{"formula": "Pb3S2Se", "sg": "P-3m1, No. 164", "case": "+0.75% uniaxial strain along [0001]", "xc": "GGA-PBE", "minimum optical phonon frequency ω_min at the Γ point (imaginary modes negative) [cm⁻¹]": 18.70}
{"formula": "marcasite-type RuAs2", "sg": "Pnnm", "xc": "MACE-MPA-0 (machine-learned potential)", "minimum optical phonon frequency ω_min at the Γ point (imaginary modes negative) [cm⁻¹]": 117.2}
{"formula": "ordered NbS1.5Se0.5", "sg": "P3m1, No. 156", "xc": "GFN1-xTB (tight binding)", "minimum optical phonon frequency ω_min at the Γ point (imaginary modes negative) [cm⁻¹]": -46.52}
{"formula": "rock-salt TiN", "sg": "Fm-3m", "case": "+1% uniaxial strain along [110], other dimensions held", "xc": "GFN1-xTB (tight binding)", "minimum optical phonon frequency ω_min at the Γ point (imaginary modes negative) [cm⁻¹]": 275.7}